{"compound": "Sc₄ZrTaCo₆", "space_group": "I4/mmm", "method": "DFT (PBEsol)", "magnetic moment [Bohr magnetons per atom]": 0.20}
{"compound": "PbHg₂Te₃", "space_group": "P3̄m1", "system": "at a pressure of 1 GPa", "method": "DFT (PBEsol)", "volume [Å^3/atom]": 28.4}